Calculated properties

Crystal; Space group; System; Theory; Remark; Result
scission of surface-bound Ni(CO)2 into surface-bound Ni(CO) and CO on the Ni/Si termination of NiSi(111); -; -; rev-vdW-DF2; this method puts whole depositions too far uphill; reaction energy relative to isolated adsorbed species, without coadsorbate interactions -0.34 eV
m-Hf0.5Zr0.5O2 (-111) slab in vacuum (P21/c, 5 cation layers); -; alternating Hf/Zr layers, coverage of 2 H2O per 44 Å² surface cell on each side; r2SCAN+rVV10; "not checked against measurements; sensitive to the arrangement of H; the k-mesh can miss a band edge"; "depth of the bulk conduction band minimum below the higher of the two surface vacuum levels 2.33 eV; electron affinity from the bulk CBM at the surface with the lower vacuum level 2.28 eV"
aluminum adatom on a (210)-oriented, Al-terminated surface of CsCl-structure RhAl; -; bulk-terminated, minimum-surface-energy termination; r2SCAN meta-GGA; "not checked against measurements; uses lower magnetic states in which it wasn't relaxed"; "hTST prefactor for jumps across [001] 5.9 THz; imaginary frequency of the transition state across [001] (absolute value) 2.9 THz"
perovskite SrTiO3 with 1 Y for Ti and 1 interstitial H in 4 formula units; -; lowest arrangement found, stress-free, space group P1, pseudocubic axes a ≤ b ≤ c; DFT (PBEsol); "not checked against measurements; omits the quantum motion that keeps real SrTiO3 non-polar; includes local shifts around the defects"; "average a-axis polar displacement of titanium atoms 0.006 Å; average polar shift of Ti in the b direction 0.026 Å; c component of the average Ti polar displacement 0.140 Å"
wurtzite ZnO with Mg on 25% of the cation sites; -; stress-free, one quasi-random Zn36Mg12O48 cell, lowest unconstrained path found for polarization reversal in 48 formula units; r2SCAN meta-GGA; not checked against measurements; energy barrier for polarization reversal 57.7 meV per formula unit
oxygen vacancy (V_O) in amorphous indium gallium zinc oxide with In:Ga:Zn = 1:3:6; -; averaged across samples; HISS + transition-state theory with r2SCAN prefactors; "a learned potential made the glass; not checked against measurements"; activation energy for defect diffusion (charge +2, 100–400 °C) 1.71 eV
isolated neutral Si–Au diatomic system; -; lowest electronic state identified; scalar-relativistic r2SCAN; -; "E_HOMO at R = 1.2 Å -4.74 eV; E_HOMO at R = 1.3 Å -4.51 eV; E_HOMO at R = 1.4 Å -4.39 eV; E_HOMO at R = 1.5 Å -4.33 eV; E_HOMO at R = 1.6 Å -4.31 eV; E_HOMO at R = 1.8 Å -4.34 eV"
Al-W compound Al5W; P6322; tungsten antisite on the aluminum site, Al site, Wyckoff position 6g; RPBE + dilute-defect thermodynamics; not checked against measurements; effective defect formation energy in the stoichiometric compound at low temperature 1.89 eV
gaseous AsCl2(OtBu)⁻; -; doublet, anion of: (tert-butoxy)dichloroarsine; ωB97X-D3(BJ); -; "Hirshfeld charge on As 0.21 e; Hirshfeld (stockholder) charge of each Cl atom -0.46 e; q_Hirshfeld(OtBu) -0.30 e; spin population (Hirshfeld) of the arsenic atom 0.77; Hirshfeld atomic spin population of each Cl 0.06; Hirshfeld ρ_spin(OtBu) 0.11"
surface reaction CCHCHCHCHC_ads → CCHCHCCHC_ads + H_ads on single-crystal Ru(10-11); -; -; rev-vdW-DF2; this method missed its lab check; Ea from the adsorbed reactant 0.25 eV
electron-impact fragmentation of WO(NH2)2 gas into the positive ion WO(NH2)⁺ and the negative ion NH2⁻; -; -; CCSD(T)//ωB97X-D3(BJ); "not checked against measurements; some of this molecule's thresholds have a large triples correction; a ground state's spin is unsure"; thermochemical onset at 0 K 11.57 eV
the reaction AlH3Cl* → AlH2Cl* + H* on Al-terminated Al3Ti(110); -; -; rev-vdW-DF2; this method puts whole depositions too far uphill; reaction energy relative to isolated adsorbed species, without coadsorbate interactions -0.09 eV
the reaction SiFI2* → SiFI* + I* on Si-terminated tetragonal WSi2(112); -; -; harmonic transition-state theory on r2SCAN+rVV10//rev-vdW-DF2; "the same calculation in rev-vdW-DF2 missed its lab check on barriers; the surface itself rearranges"; "decadic logarithm of the forward rate coefficient in s⁻¹ at 200 °C 12.3; decadic logarithm of the forward rate coefficient in s⁻¹ at 300 °C 12.3; decadic logarithm of the forward rate coefficient in s⁻¹ at 400 °C 12.3; base-10 logarithm of the per-site reverse rate constant in s⁻¹ at 300 °C and unit coverages 8.7"
diamond cubic Si; Fd-3m; interstitial zinc atom, charge +1, spin 1/2, about Td symmetry, nucleus: Zn with 10 Si at 2.47 to 2.77 Å, part of the defect and with the most spin; r2SCAN on HSE06 geometries; probably depends on the cell's size; "zinc-67 nuclear quadrupole coupling constant (NQCC) 0.00 MHz; Voronoi spin population of the atom 0.182 electrons"
amorphous HfO2 with 6.7 F per nm²; -; reaction Hf* + 4 F* + 3 HCOOH(g) → Hf vacancy + HfF(HCOO)3(g) + 3 HF(g) at a top Hf atom (originally bonded to 5 F and 1 O), 1.19 nm² cell; r2SCAN+rVV10; "this method missed its lab check on which materials etch; one patch of a glass that a learned potential made; the surface is metastable, as it has a lower form"; overall reaction energy, normalised to the number of atoms removed 4.69 eV
Ti5Si3 (titanium silicide); P63/mcm; titanium antisite on the silicon site; RPBE + dilute-defect thermodynamics; not checked against measurements; "E_f^eff (300 °C, stoichiometric) 1.46 eV; E_f^eff (300 °C, 0.2 at.% excess Si) 3.81 eV; E_f^eff (300 °C, 0.2 at.% excess Ti) 0.00 eV"